Calculated properties

## rock-salt MgO with 2 Sc on Mg sites and 2 N on O sites in a 16-formula-unit supercell, lowest arrangement found, stress-free, space group Fmmm, pseudocubic axes a ≤ b ≤ c
DFT-LDA results
remark: the same calculation in r2SCAN+rVV10 missed its lab check
soft-mode frequency ωs in the a direction: 389 1/cm
frequency of the soft mode polarized along b: 346 1/cm
c-axis soft-mode frequency: 346 1/cm
a-axis soft-mode contribution normalized to the a-axis ionic dielectric constant: 0.48
soft-mode fraction of the ionic dielectric tensor component ε_ion,bb: 0.11
soft-mode share of the c-axis lattice permittivity: 0.11